First-principles data

| compound | space group | system | theory | remark | result |
|---|---|---|---|---|---|
| monoclinic hafnium oxide | P21/c | Tc on the Hf site, charge 0, spin 3/2, about C1 symmetry, nucleus: O with 1 Tc at 1.93 Å and 2 Hf at 2.06 to 2.16 Å, 1.93 Å from the atom with the most spin | DD-PBE0 on HSE06 geometries | - | a_iso(¹⁷O) -1.31 MHz; anisotropic ¹⁷O hyperfine coupling constant b (A∥ = a + 2b) 3.65 MHz; ¹⁷O quadrupolar coupling constant CQ -3.33 MHz; Voronoi spin population of the atom 0.118 electrons |
| monoclinic zirconia | P21/c | complex of N on the O site and Si on the Zr site, charge 0, spin 1/2, on the O site with 4 Zr at a mean 2.21 Å, about C1 symmetry, nucleus: O with 3 Zr at 2.07 to 2.17 Å, 2.41 Å from the atom with the most spin | HSE06 | this charge is never the stable one | a_iso(¹⁷O) -46.2 MHz; anisotropic ¹⁷O hyperfine coupling constant b (A∥ = a + 2b) -22.7 MHz; ¹⁷O quadrupolar coupling constant CQ -1.05 MHz; quadrupolar asymmetry parameter ηQ 0.88; Voronoi spin population of the atom 0.134 electrons; integrated s spin density inside the atomic PAW sphere 0.006 electrons |